compound; symmetry; system; functional; remark; result
V3C; Cmcm; Si substituting for C, 1 in 6; r2SCAN+rVV10; -; substitution energy 1.32 eV
PdCu2Sn2; P-6m2, No. 187; point defect Zn_Pd, 1 in 6; MACE-MPA-0 (machine-learned potential); -; substitution energy 1.40 eV
CsCl-type TiRu; -; point defect Y_Ti, 1 in 16; r2SCAN; -; substitution energy 1.91 eV
Pd3NiSe4; P4_2/m, No. 84; -; PBEsol+DMFT; -; "largest paramagnetic-state d-shell local moment at long times 0.321 μ_B; maximum short-time (τ = 0) d-shell moment 1.020 μ_B"
ZrTaC2; P3m1; neutral Zr vacancy (site 3 of 3), 36-atom cell, from the pure elements; vdW-DF-cx; doubtful: it includes the strain energy of another functional's geometry; formation energy E_f 8.17 eV
SrCaAuP; Cm, No. 8; -; r2SCAN+rVV10; doubtful; harmonic average of the effective mass of holes over crystal directions 1.679 m_0
YbPtSb; F-43m, No. 216; point defect V_Pt^0, 24-atom cell; PBEsol; -; density of states within about 0.4 eV of the Fermi energy 5.583 states/eV per atom
In3Ga2P3Sb2(010) surface; Cm, No. 8; 4.2 Å film; PBEsol; -; VBM depth below vacuum 5.16 eV
La3SeS2; P-3m1, No. 164; -; AM05; -; density of states within about 0.4 eV of the Fermi energy 0.576 states/eV per atom
MgRh2Si; P4/mmm, No. 123; point defect Rh_Si^0, 32-atom cell; HSEsol; doubtful: a missing or small moment may come from starting with too little spin, or none; density of states within about 0.4 eV of the Fermi energy 0.279 states/eV per atom
Sr3Sc2Cu2O5Se2; I4/mmm, No. 139; point defect Sb_Se, 1 in 4; r2SCAN+SOC; doubtful: it includes the strain energy of another functional's geometry; substitution energy 1.93 eV
FeCoPt; Imm2; (100) surface, 6.6 Å film; PBEsol; -; "mean nearest-neighbour distance 2.450 Å; film thickness (nucleus to nucleus) 5.172 Å; shortest interatomic distance d_min 2.383 Å"
Fe2Pd6Ag; -; film, in (001) orientation,, about 8 Å thick (on the ordered crystal's own axes); rev-vdW-DF2; -; calculated E_gap 0.00 eV
ErTiGe; -; film, in (001) orientation,, about 8 Å thick, with Gd for the outermost Er; r2SCAN; -; E_vac − E_F 2.48 eV
terbium oxide telluride(101) surface; I4/mmm, No. 139; 3.7 Å film; PBEsol+SOC; -; γ_surf 0.83 J/m²
Ba8Rh3Ag; R-3m, No. 166; point defect V_Ba^0 (next to 1 Ag and 2 Rh), 24-atom cell; r2SCAN+SOC; -; density of states within about 0.4 eV of the Fermi energy 0.658 states/eV per atom
In4AlP3SbAs; Cm; -; HSE06; -; "mean As–neighbor distance (4 nearest neighbors) 2.593 Å; mean Sb–neighbor distance (4 nearest neighbors) 2.741 Å"
rock-salt thorium(IV) carbide(001) surface; Fm-3m, No. 225; 7.9 Å film; rev-vdW-DF2; doubtful: it includes the strain energy of another functional's geometry; γ_surf 1.18 J/m²
MgCdZnO3; P6_3mc, No. 186; point defect Zn_Mg^0, 48-atom cell, from the pure elements; PBEsol; -; formation energy E_f 2.36 eV
ZrV4W; F-43m, No. 216; neutral vanadium antisite on the W site, 24-atom cell; revTPSS; -; density of states within about 0.4 eV of the Fermi energy 1.409 states/eV per atom
Ca3Pt4Zn7; P-1, No. 2; point defect Ta_Ca (18-fold site), 1 in 6; r2SCAN; -; "average distance from the dopant site to its 18 nearest neighbors 3.250 Å; relative variation of the volume per atom -1.822 %"
AuAg2Sn; I-4m2, No. 119; -; PBEsol; -; enthalpy of formation -0.07 eV per atom
MgAu5Bi; P4/mmm, No. 123; point defect Ag_Au (12-fold site), 1 in 20; vdW-DF-cx; -; density of states within about 0.4 eV of the Fermi energy 0.349 states/eV per atom
MnAgIn2Se4; I-42m, No. 121; point defect V_In^0, 32-atom cell, from the pure elements; r2SCAN+rVV10; -; formation energy E_f -0.55 eV